Computed values

When MgFe$_2$O$_5$ (Cmcm, no. 63) is calculated with r²SCAN+U, the magnetization M is 0.00 μB/atom.

When InV$_4$Se$_8$ (R$\bar{3}$m, no. 166) is calculated with r²SCAN, the magnetization M is 0.00 μB/atom.

We ran r²SCAN+U+rVV10 on Cs$_4$MnSb$_2$Br$_{12}$ (R$\bar{3}$m, no. 166) and found that its magnetization M is 0.00 μB/atom.

When Ti$_2$CrIr$_2$AgAl$_2$ (P$\bar{4}$m2, no. 115) is calculated with r²SCAN, the magnetization M is 0.19 μB/atom.

When Eu$_2$SnBr$_6$ (R$\bar{3}$m, no. 166) is calculated with r²SCAN+rVV10, the magnetization M is 1.55 μB/atom.

We ran r²SCAN+rVV10 on AgMnTe$_2$ (Ibam, no. 72) and found that its magnetization M is 1.00 μB/atom.

We ran r²SCAN on rhodium monohydride (RhH) (Fm$\bar{3}$m, no. 225) and found that its magnetization M is 0.36 μB/atom.

We ran r²SCAN on RhTi$_2$Se$_4$ (C2/m, no. 12) and found that its magnetization M is 0.00 μB/atom.